Simulation summary

GaAlS3 [Cc, no. 9]; r²SCAN; self-trapped hole level depth 0.70 eV; self-trapping energy for holes 0.15 eV
ZnO; r²SCAN+rVV10; G-modulus 40.2 GPa; E 111 GPa [expt.: shear modulus = 45 GPa (wurtzite), Young's modulus = 123.5 GPa (ceramic, pore-free)]
Ag24CoSb7O32 [P1, no. 1]; HSE; computed band gap 0.5 eV
NdNiAl2 [Cmcm, no. 63]; r²SCAN; heat of formation -0.6 eV/atom
La5Al9 [R-3m, no. 166], (10-11)-oriented surface; r²SCAN; workfunction 2.9 eV
TiPd3In [P4/mmm, no. 123]; r²SCAN; computed band gap 0.0 eV
Cu2MgGeTe4 [I-42m, no. 121], (001)-oriented surface; r²SCAN+rVV10 (remark: may be polar); surface energy σ 0.9 J/m2
tilasite (CaMg(AsO4)F); r²SCAN+rVV10; heat of formation -2.8 eV/atom
GeAs2Se4 [R-3m, no. 166]; r²SCAN+D4; volume per atom 23 Å³/atom
VSe2I2 [C2/m, no. 12], (20-1)-oriented surface; r²SCAN+D4 (remark: perhaps lowered by a distortion); surface energy σ 0.2 J/m2
Ba3Hf2O7 [I4/mmm]; HSE; magnetic moment 0.0 Bohr magnetons per atom
MgAl(HAsO4)(AsO4)·2H2O [P21]; HSE; computed band gap 5.7 eV
kyawthuite (BiSbO4) [C2/c, no. 15]; r²SCAN; G-modulus 64 GPa; E 159 GPa
La2URu2 [C2/c, no. 15]; r²SCAN; lowest E_f (antisite pair) 1.06 eV
La3Zn4Ga4 [Immm], (105) surface; r²SCAN; surface energy σ 1.1 J/m2
Sr2BiV3O11 [P-1, no. 2], neutral vanadium vacancy (Vac_{V}), V-rich; r²SCAN; defect formation enthalpy ΔHf 11.1 eV
Rb7Na4PbCe4F24 [P2, no. 3]; r²SCAN+U; heat of formation -3.4 eV/atom
ScTaGe [I4/mmm, no. 139]; r²SCAN; K0 125 GPa
RuIr2 [Immm, no. 71], (001)-oriented surface; r²SCAN; surface energy σ 3.2 J/m2
GdV6Ge6 [P6/mmm]; r²SCAN; volume per atom 15 Å³/atom
Ba(SCN)2 [C2/c, no. 15]; HSEsol; computed band gap 5.0 eV
SrMg5Ge2 [Immm, no. 71]; r²SCAN; K0 46 GPa
NaLi2LaBi2 [P-3m1]; r²SCAN+rVV10; K0 38 GPa
Mg6NiO8 [Cmmm, no. 65]; r²SCAN; G-modulus 111 GPa; E 268 GPa